| Formula | Case | Method | Remark | Result |
|---|---|---|---|---|
| fluorine-terminated m-HfO₂(001) with a bridging F density of 7.6 nm⁻² | O atom (bonded to H and C, and to Hf of the surface; donating an H bond to O) of intact adsorbed iPrOH, 0.95 nm⁻² coverage | r2SCAN ΔSCF on r2SCAN+rVV10 geometries | its lab check passed, but had no case like this; one of several forms of this termination; the surface is metastable, as it has a lower form | O 1s binding energy (referenced to the vacuum level of the adsorbate-free surface, calibrated to one measured line) 538.87 eV; oxygen 1s core-electron binding energy shift (ΔCEBE) from the same level in the substrate 2.43 eV; initial-state part of BE(O 1s) − BE(substrate O 1s) 1.11 eV; final-state term of ΔE_B(O 1s) relative to the substrate peak 1.32 eV |
| α-cristobalite SiO2(101) with 4.9 single silanols per nm² | surface O atom (bonded to H and Si, and to Ga of the adsorbate; 0.1 Å above the adsorbate-free surface's top heavy atom) beside intact adsorbed Ga(tBu)3, coverage 0.61 per nm² | PBEsol ΔSCF on r2SCAN+rVV10 geometries | its lab check passed, but had no case like this | O 1s binding energy (referenced to the vacuum level of the adsorbate-free surface, calibrated to one measured line) 538.61 eV; oxygen 1s core-electron binding energy shift (ΔCEBE) from the same level in the substrate 0.67 eV |
| hydroxylated (-111) surface of monoclinic ZrO₂ with 4.5 bridging OH groups per nm² | surface O atom (bonded to H and Zr; accepting an H bond from O; 0.4 Å above the adsorbate-free surface's top heavy atom) beside intact adsorbed H2O2, 0.75 nm⁻² coverage | PBEsol ΔSCF on r2SCAN+rVV10 geometries | its lab check passed, but had no case like this; at best metastable, as a reacted form is lower; a bond of the surface opens | O 1s binding energy (referenced to the vacuum level of the adsorbate-free surface, calibrated to one measured line) 536.03 eV; oxygen 1s core-electron binding energy shift (ΔCEBE) from the same level in the substrate 1.20 eV |
| hydroxylated α-Al2O3(0001), with 15.3 bridging OH per nm² | surface O atom (bonded to 2 Al, and to Ga of the adsorbate; level with the adsorbate-free surface's top heavy atom; one of 2 alike) beside the adsorbed product of the step O-H* + O-GaMe2* → (O)2GaMe* + CH4 (earlier: GaMe3 binds at O-H and loses Me as CH4), coverage 0.73 per nm² | HSE06 ΔSCF on r2SCAN+rVV10 geometries | its lab check passed, but had no case like this; the product may have lower forms | O 1s binding energy (referenced to the vacuum level of the adsorbate-free surface, calibrated to one measured line) 533.95 eV; oxygen 1s core-electron binding energy shift (ΔCEBE) from the same level in the substrate -0.21 eV |
| bare wurtzite ZnO(10-10) | O atom (bonded to Mo) of intact adsorbed MoO2Cl2, coverage 0.75 per nm² | HSE06 ΔSCF on r2SCAN+rVV10 geometries | its lab check passed, but had no case like this; partly dissociated, with a bond stretched by over 18%; at best metastable, as a reacted form is lower; less sure, as electrons probably drifted into a level that the hole pulls down | O 1s binding energy (referenced to the vacuum level of the adsorbate-free surface, calibrated to one measured line) 536.70 eV; oxygen 1s core-electron binding energy shift (ΔCEBE) from the same level in the substrate 1.33 eV |
| hydroxylated anatase TiO2(001), with 4.7 terminal OH per nm² | surface O atom (bonded to H, and to C of the adsorbate; accepting an H bond from O, donating an H bond to O; 1.4 Å above the adsorbate-free surface's top heavy atom) beside reacted acetone (turned into C3H7O2 (with OH from the slab, on Ti)), coverage 0.78 per nm² | PBEsol ΔSCF on r2SCAN+rVV10 geometries | the real surface's full reconstruction is left out; other products may be lower | O 1s binding energy (referenced to the vacuum level of the adsorbate-free surface, calibrated to one measured line) 538.31 eV; oxygen 1s core-electron binding energy shift (ΔCEBE) from the same level in the substrate 2.62 eV |